Calculations on CoNi2 (#71) with r2SCAN yield a shear modulus of 102 GPa, a Young's modulus of 266 GPa, a Poisson ratio of 0.30, a density of 9.24 g/cm³, a hydrostatic bulk modulus of 223 GPa and a universal anisotropy index of 1.9.

With r²SCAN+rVV10, we obtain for Na2LiTlBr4 (#63) a theoretical least direct gap of 4.53 eV and a theoretical band gap with spin-orbit coupling of 4.00 eV.

Calculations on Zr5In3S (#193) with r2SCAN (remark: metallic, and in good metals electrons carry most of the heat) yield a bulk over shear modulus of 1.59, a longitudinal sound speed of 5.35 km/s, a transverse sound speed of 3.13 km/s, a mean sound speed of 3.47 km/s, a Debye temperature of 372 K and a minimum lattice thermal conductivity of 0.84 W/(m K).

Calculations on Ca2AgAl2 (#12) with r2SCAN yield a nearest neighbours (Al–Al) of 2.61 Å, a nearest neighbours (Ag–Al) of 2.66 Å, a nearest neighbours (Ca–Ag) of 3.19 Å and a nearest neighbours (Ca–Al) of 3.19 Å.

Calculations on LaSc4Zn5 (P4/mmm) with r2SCAN yield a net magnetic moment of 0.0 μB per atom.

Calculations on Y4RhPd2 (#166) with r2SCAN yield a nearest neighbours (Y–Pd) of 2.97 Å and a nearest neighbours (Y–Rh) of 2.98 Å.

Calculations on MgAuAl4Ge2 (R-3m) with r2SCAN yield a formation energy of -0.3 eV per atom.

With r2SCAN, we obtain for BaNiScS3 (#2) a formation energy of -1.8 eV per atom.

Calculations on Li4Co3OF11 (#1) with r²SCAN+U yield a mean electron effective mass of 36.00 electron masses.

Calculations on UIr2Si2 (P4/nmm) with r2SCAN yield a states at the Fermi level of 0.64 per eV per atom.

With r2SCAN, we obtain for SrNi2Cu3 (#191) a formation energy of 0.0 eV per atom.

With r2SCAN, we obtain for LaRh12B6 (#166) a field gradient Vzz (La) of -4.13 ×10²¹ V/m², a field gradient's asymmetry (La) of 0.00, a quadrupole coupling size (La) of 20.6 MHz, a highest NQR line (La) of 4.40 MHz, a field gradient Vzz (B) of 0.55 ×10²¹ V/m² and a field gradient's asymmetry (B) of 0.80.

Calculations on Ga(HF2)F2 (C2/c) with HSE06 yield a theoretical least direct gap of 8.17 eV and a theoretical band gap with spin-orbit coupling of 8.17 eV.

With r2SCAN, we obtain for Na6RhF12 (#2) a formation energy of -2.4 eV per atom.

With r2SCAN, we obtain for RbPb2P5O15 (#7) a nearest neighbours (P–O) of 1.48 Å, a nearest neighbours (Pb–O) of 2.41 Å and a nearest neighbours (Rb–O) of 2.86 Å.

With r²SCAN+rVV10, we obtain for TiTeSe (#10) a shear modulus of 20.6 GPa, a Young's modulus of 50.7 GPa, a Poisson ratio of 0.23, a density of 5.67 g/cm³, a hydrostatic bulk modulus of 27.0 GPa and a universal anisotropy index of 2.2. As measured, TiTeSe (CdI2 type, P-3m1) has a density of 5.79 g/cm³ (X-ray diffraction).

Calculations on Sr2MgZn2Sn2(PO4)4 (#1) with r2SCAN yield a bulk over shear modulus of 1.74, a longitudinal sound speed of 4.55 km/s, a transverse sound speed of 2.60 km/s, a mean sound speed of 2.88 km/s, a Debye temperature of 352 K and a minimum lattice thermal conductivity of 0.91 W/(m K).

Calculations on Ca2LaAl6 (#191) with r2SCAN yield a colour CIELAB (L*) of 81, a colour CIELAB (a*) of 1, a colour CIELAB (b*) of 2 and a colour CIELAB (C*) of 2.

Calculations on ScZnAlGe2 (P3m1) with r2SCAN yield an electrons per atom (filled shells, Ge 4s) of 1.4, a band centre from the Fermi level (filled shells, Ge 4s) of -9.31 eV, an electrons per atom (filled shells, Ge 4p) of 3.5 and a band centre from the Fermi level (filled shells, Ge 4p) of -3.25 eV.

Calculations on ZrPdAl (#63) with r2SCAN yield a quadrupole coupling size (Pd) of 107 MHz, a highest NQR line (Pd) of 32.0 MHz, a field gradient Vzz (Al) of -1.02 ×10²¹ V/m², a field gradient's asymmetry (Al) of 0.74, a quadrupole coupling size (Al) of 3.63 MHz and a highest NQR line (Al) of 1.00 MHz.

With r2SCAN, we obtain for Ba2LaIr (#160) a unscreened plasma energy of free electrons of 1.78 eV, a least unscreened plasma energy over polarisations of 1.67 eV, a lowest plasmon of 8.62 eV, a sunlight absorbed by an opaque piece of 54 %, a daylight through a 10 nm film of 41 % and a width of hyperbolic range of 0.00 eV.

Calculations on K2SrCl4 (#55) with r²SCAN+rVV10 yield a nearest neighbours (Sr–Cl) of 2.84 Å and a nearest neighbours (K–Cl) of 3.10 Å.

With r²SCAN+U, we obtain for AgCuFe2O4 (#187) a nearest neighbours (Cu–O) of 1.83 Å, a nearest neighbours (Fe–O) of 2.03 Å and a nearest neighbours (Ag–O) of 2.09 Å.

Calculations on CaGaSb (#62) with r²SCAN+rVV10 yield a hole mass (along c) of 0.15 m_e, a hole mass (along a) of 0.27 m_e and a hole mass (along b) of 0.84 m_e.